Simulation summary

(101)-oriented alpha-cristobalite SiO2 with a silanol number of 4.9 OH/nm2 (all single silanols), reaction Zn-O-H* + ZrCl4 → Zn-O-ZrCl3* + HCl (next cycle's ligand exchange; following O-H* + ZnMe2 → O-ZnMe* + CH4 and then O-ZnMe* + H2O → O-Zn(OH)* + CH4; the grafted Zn is bonded to one O and one OH of the surface), 1.63 nm² supercell by r²SCAN+rVV10 → saddle-point distance R(H···Cl) of the bond formed in the reaction 1.39 Å, saddle-point distance R(Zr···O) of the bond formed in the reaction 1.91 Å, TS bond length of the scissile O-H bond 1.51 Å, TS bond length of the scissile Zr-Cl bond 2.87 Å, imaginary wavenumber of the transition state (lower limit) 280 cm^-1
otherwise clean GaAs(001) with the c(4×4)α reconstruction, reaction PH3(g) + Cl* → PH2* + HCl(g) (exchange with a surface group; the molecule's H atom bonds to the surface group's Cl atom, and the rest of the molecule stays on the surface) at a surface Ga atom, adjacent As capped with H, central dimer of the block, 1.28 nm² supercell by r²SCAN+rVV10 → TS distance between the H and Cl atoms that become bonded 1.47 Å, d(P–H) at the TS (bond cleaved) 1.83 Å, d(Ga–Cl) at the TS (bond cleaved) 2.56 Å, lower bound on ν‡ (imaginary mode, absolute value) 412 cm^-1